Computed values

Compound, Case, Functional, Remark, Electron affinity [eV]
MgCl₂ (anhydrous magnesium chloride), two-dimensional (2D) nanosheet, DFT-PBE, -, 2.9
Sc₂Bi₂SeTe₅, two-dimensional (2D) nanosheet, DFT (LDA), doubtful, 4.6
NbCoS₄, "two-dimensional (2D) nanosheet, +1.5% uniaxial strain along a shortest lattice vector, other dimensions held", DFT-HSE06, "doubtful: the step to a band edge, which was taken from another method's bands, may not hold here", 5.0
BiSbSeTe₂, two-dimensional (2D) nanosheet, DFT-PBEsol, doubtful, 4.7
GeSe, "sheet, -1% biaxial strain in its plane", PBE+D3, doubtful, 3.0
GeSb₂SeTe₃, two-dimensional (2D) nanosheet, revPBE, doubtful, 5.0
SbAsN₂, "two-dimensional (2D) nanosheet, +1.5% biaxial strain in its plane", LAK, -, 2.8
BiSb3Se2Te4, "sheet, +1% uniaxial strain along a shortest lattice vector, other dimensions held", DFT-PBEsol, -, 4.5
GeSb₂Te₄ (GST-124), two-dimensional (2D) nanosheet, DFT (LDA), doubtful, 4.4
TlI (thallium monoiodide), two-dimensional (2D) nanosheet, DFT-r2SCAN, -, 2.3
ZrS₂ (zirconium disulphide), two-dimensional (2D) nanosheet, DFT-r2SCAN, -, 5.2
Sb₂STe₂, two-dimensional (2D) nanosheet, DFT-PBEsol, doubtful, 4.1
MoWS₂Se₂, "two-dimensional (2D) nanosheet, +2.25% biaxial strain in its plane", DFT (LDA), -, 4.5
Hf2TiSnS8, "sheet, +1.5% uniaxial strain in its plane, at right angles to a shortest lattice vector, other dimensions held", DFT-PBE, -, 5.7
GaS (gallium monosulfide), two-dimensional (2D) nanosheet, PBE+D4, -, 3.7
CuTe₂Cl, two-dimensional (2D) nanosheet, DFT-PBEsol, -, 4.2
As6SSe4Te4, sheet, DFT (LDA), doubtful, 4.6
PbSnSSe, "two-dimensional (2D) nanosheet, +1.5% biaxial strain in its plane", PW91, doubtful, 3.4
ordered WS₁.₅Te₀.₅, two-dimensional (2D) nanosheet, RPBE, doubtful, 3.2
CdBr₂ (cadmium dibromide), "two-dimensional (2D) nanosheet, on the lattice of CdCl2", DFT (LDA), -, 3.9
ordered ZnCl₀.₅Br₁.₅, two-dimensional (2D) nanosheet, DFT-PBE, -, 3.5
Sb₃InSe₂Te₄, "two-dimensional (2D) nanosheet, +1.5% uniaxial strain in its plane, at right angles to a shortest lattice vector", DFT (LDA), doubtful, 4.8
Ga3TeS2, "sheet, +3% uniaxial strain in its plane, at right angles to a shortest lattice vector, other dimensions held", DFT-PBE, -, 4.2
NiIBr, "two-dimensional (2D) nanosheet, +1% biaxial strain in its plane", HSEsol, doubtful, 3.8
ZrSe₂ (zirconium(IV) selenide), two-dimensional (2D) nanosheet, DFT-r2SCAN, -, 5.2
WMoSe4, "sheet, on the lattice of WMoS4", LAK, -, 3.6
WS₂ (tungsten(IV) sulfide), two-dimensional (2D) nanosheet, DFT-PBE, -, 3.9
Ga4TeSe2S, sheet, DFT-PBE, doubtful, 3.8
ordered Hf₀.₆Zr₀.₄S₂, "two-dimensional (2D) nanosheet, +0.5% uniaxial strain along a shortest lattice vector", DFT-PBEsol, -, 5.3
GeSb₂S₄, two-dimensional (2D) nanosheet, MS2, doubtful, 4.9
InSe (indium(II) selenide), two-dimensional (2D) nanosheet, DFT-r2SCAN, -, 3.5
SnZrS₂Se₂, "two-dimensional (2D) nanosheet, -0.5% biaxial strain in its plane", DFT-r2SCAN, -, 6.2